{"compound": "GeSnC3", "space_group": "R-3m", "method": "r²SCAN+rVV10", "softest optical mode frequency at q = 0 (negative if unstable) [cm^-1]": 40.66}
{"compound": "MgHfAuZn", "space_group": "F-43m", "method": "PBEsol", "softest optical mode frequency at q = 0 (negative if unstable) [cm^-1]": 99.05}
{"compound": "RbKS5", "space_group": "Cm", "system": "at 4.5 GPa", "method": "r2SCAN", "softest optical mode frequency at q = 0 (negative if unstable) [cm^-1]": 61.28, "mean high-frequency relative permittivity": 4.535, "directionally averaged long-wavelength refractive index": 2.129}
{"compound": "ZrRuFeSn", "space_group": "F-43m", "system": "+2.4% uniaxial strain along [110]", "method": "MACE-MPA-0 (machine-learned potential)", "softest optical mode frequency at q = 0 (negative if unstable) [cm^-1]": 171.3}
{"compound": "In2Ga2AsSb3", "space_group": "Pmm2", "method": "PET-OMat-S (machine-learned potential)", "softest optical mode frequency at q = 0 (negative if unstable) [cm^-1]": 37.18, "direction-averaged lattice contribution to the thermal conductivity at room temperature [W m-1 K-1]": 8.527, "κ_l,avg (300 K, no isotope scattering) [W m-1 K-1]": 8.580}
{"compound": "KLiHgTe2", "space_group": "I-4m2", "method": "PBEsol", "softest optical mode frequency at q = 0 (negative if unstable) [cm^-1]": 48.31}
{"compound": "CdO", "space_group": "R3m", "system": "-1% uniaxial strain along [0001]", "method": "r2SCAN", "softest optical mode frequency at q = 0 (negative if unstable) [cm^-1]": 45.88}
{"compound": "Mg2Be3S4Se", "space_group": "Imm2", "method": "PBEsol", "softest optical mode frequency at q = 0 (negative if unstable) [cm^-1]": 57.99, "mean high-frequency relative permittivity": 5.085, "directionally averaged long-wavelength refractive index": 2.255}
{"compound": "ZrTi2AgN", "space_group": "P4/mmm", "system": "+2% uniaxial strain along [110], other dimensions held", "method": "HSE06", "softest optical mode frequency at q = 0 (negative if unstable) [cm^-1]": 115.6}
{"compound": "In2Se2BrI", "space_group": "Cm", "method": "HSE06+D3", "softest optical mode frequency at q = 0 (negative if unstable) [cm^-1]": 26.88}
{"compound": "RbCdPO4", "space_group": "I-4", "method": "MACE-MPA-0+D3(BJ) (machine-learned potential)", "softest optical mode frequency at q = 0 (negative if unstable) [cm^-1]": -32.21}
{"compound": "Rb2Na2HgP2", "space_group": "R-3m", "method": "PBEsol", "softest optical mode frequency at q = 0 (negative if unstable) [cm^-1]": 37.57}